Computed values

PdPt2Ag12Au21 (space group P-1) by RPBE (remark: on (100)) → RPBE electric double-layer capacitance 14.4 μF/cm², DFT-RPBE potential of zero charge (pzc) 0.04 V